crystal, symmetry, case, experimental value, method, remark, result
Ruddlesden-Popper Sr2ZrO4, I4/mmm, -, -, PBEsol, -, lowest optical phonon at the zone centre (negative if imaginary) -47.16 cm⁻¹
InGaPAs, "P3m1, No. 156", -, -, PET-OMat-S (machine-learned potential), -, lowest optical phonon at the zone centre (negative if imaginary) 49.71 cm⁻¹
RbN2, I4/mmm, -, -, PBE, -, lowest optical phonon at the zone centre (negative if imaginary) 154.9 cm⁻¹
Ge6SSe2Te3, C2/m, -, -, PET-OMat-S (machine-learned potential), -, lowest optical phonon at the zone centre (negative if imaginary) -110.2 cm⁻¹
Lu2Hf2O7 pyrochlore, -, -, -, PBE, -, lowest optical phonon at the zone centre (negative if imaginary) -38.72 cm⁻¹
Li2ZnNb2O7, "I4/mmm, No. 139", -, -, MACE-MPA-0 (machine-learned potential), -, lowest optical phonon at the zone centre (negative if imaginary) -165.6 cm⁻¹
osbornite (TiN), -, "+1.5% uniaxial strain along [111], other dimensions held", -, MEAM (force field), -, lowest optical phonon at the zone centre (negative if imaginary) 459.2 cm⁻¹
ZrWO5, "Pmm2, No. 25", -, -, PET-OMat-S (machine-learned potential), -, lowest optical phonon at the zone centre (negative if imaginary) -142.1 cm⁻¹
α-Si3N4, -, -, "refractive index = 2.1 (α, single crystal); Si3N4 (amorphous): electronic permittivity = 4.2", PBEsol, -, lowest optical phonon at the zone centre (negative if imaginary) 191.2 cm⁻¹; mean electronic relative permittivity 4.321; long-wavelength refractive index (mean over directions) 2.079; birefringence (extraordinary less ordinary index) -0.015
In3Ga2Sb3As2, "Imm2, No. 44", -, -, PET-OMat-S (machine-learned potential), -, lowest optical phonon at the zone centre (negative if imaginary) 34.21 cm⁻¹
Mn2Pd3Ni3, "P4mm, No. 99", -, -, PET-OMat-S (machine-learned potential), -, lowest optical phonon at the zone centre (negative if imaginary) 113.0 cm⁻¹
BaSrTi2O6, "Fm-3m, No. 225", +1.5% uniaxial strain along [111], -, PBEsol, -, lowest optical phonon at the zone centre (negative if imaginary) -159.9 cm⁻¹
Li4OI2, "I4/mmm, No. 139", -, -, PBEsol, -, lowest optical phonon at the zone centre (negative if imaginary) 64.13 cm⁻¹
Fe2AsSb, Amm2, -, -, PET-OMat-S (machine-learned potential), -, lowest optical phonon at the zone centre (negative if imaginary) 46.05 cm⁻¹
HfOs, Pm-3m, "+2% biaxial strain in the (111) plane, other dimensions held", -, rev-vdW-DF2, -, lowest optical phonon at the zone centre (negative if imaginary) 137.6 cm⁻¹
GeSb2S4, "R3m, No. 160", -, -, vdW-DF-C09, -, lowest optical phonon at the zone centre (negative if imaginary) 55.89 cm⁻¹
Cu3Sn, "P63/mmc, No. 194", +1.5% uniaxial strain along [1-100], -, r²SCAN, -, lowest optical phonon at the zone centre (negative if imaginary) 84.39 cm⁻¹
CoCu, "R-3m, No. 166", -, -, SevenNet-0 (machine-learned potential), -, lowest optical phonon at the zone centre (negative if imaginary) 109.4 cm⁻¹
CdZnSSe, "R3m, No. 160", -, -, Stillinger-Weber (force field), -, lowest optical phonon at the zone centre (negative if imaginary) 89.45 cm⁻¹
Na2YSe2F, "Cmmm, No. 65", -, -, SevenNet-0 (machine-learned potential), -, lowest optical phonon at the zone centre (negative if imaginary) 40.65 cm⁻¹
hcp Au, P63/mmc, -, -, SevenNet-0 (machine-learned potential), -, lowest optical phonon at the zone centre (negative if imaginary) 34.69 cm⁻¹
Ruddlesden-Popper Ba2SnO4, I4/mmm, "+3% biaxial strain in the (001) plane, other dimensions held", -, PET-OMat-S (machine-learned potential), -, lowest optical phonon at the zone centre (negative if imaginary) 22.21 cm⁻¹
TlPbBr3, "Pm-3m, No. 221", -, -, MACE-MPA-0 (machine-learned potential), -, lowest optical phonon at the zone centre (negative if imaginary) -41.62 cm⁻¹
ZnIn2Se4, I-4, -1% biaxial strain in the (001) plane, -, PBEsol, -, lowest optical phonon at the zone centre (negative if imaginary) 64.28 cm⁻¹
BaAuTeF, "P4/nmm, No. 129", -, -, LDA, -, lowest optical phonon at the zone centre (negative if imaginary) -39.72 cm⁻¹
BaAg2O2, P-3m1, -, -, SevenNet-0 (machine-learned potential), doubtful: it relaxed to a cell whose proportions differ from the given one's by over 8%, lowest optical phonon at the zone centre (negative if imaginary) 21.94 cm⁻¹
V2MoRu, Fm-3m, at 3 GPa, -, PBEsol, -, lowest optical phonon at the zone centre (negative if imaginary) 207.1 cm⁻¹
ordered HgS0.5Te0.5, "P3m1, No. 156", -2% uniaxial strain along [0001], -, PET-OMat-S (machine-learned potential), -, lowest optical phonon at the zone centre (negative if imaginary) 17.45 cm⁻¹
TaNbV2N4, "Pm, No. 6", -, -, PET-OMat-S (machine-learned potential), -, lowest optical phonon at the zone centre (negative if imaginary) 143.1 cm⁻¹
rhombohedral Bi2Se3, -, at 3 GPa, -, PBE+D3, -, lowest optical phonon at the zone centre (negative if imaginary) 50.73 cm⁻¹
Mg4Zn3O7, Cm, -, -, SevenNet-l3i5 (machine-learned potential), -, lowest optical phonon at the zone centre (negative if imaginary) 116.9 cm⁻¹
zinc-blende InSb, F-43m, +1.5% biaxial strain in the (001) plane, -, LDA, -, lowest optical phonon at the zone centre (negative if imaginary) 174.9 cm⁻¹